Within GFN1-xTB (tight binding), rhombohedral PbSi₅N₈ [R3̄m] is found to have a bulk modulus B of 210 GPa.

orthorhombic AlAgCu [Pmmm] was studied in DFT-LDA, where its D(E) averaged from about 0.2 eV below to about 0.2 eV above E_F equals 0.352 states/eV per atom and its average electron speed at the Fermi level equals 9.136 10⁵ m/s.

NaCl-type BaS was studied in GGA-PBE, where its density equals 4.181 g/cm3, its mean NN distance equals 3.228 Å, its cell length a equals 6.456 Å and its average distance from the S site to its 6 nearest neighbors equals 3.228 Å. As measured, BaS (Fm-3m) has a density of 4.3 g/cm³ (cubic, 293 K) and a = 6.35 Å (rock salt, 298 K).

B-phase VO₂ was studied in GGA-PBE, where its magnetization M equals 0.33 μB/atom.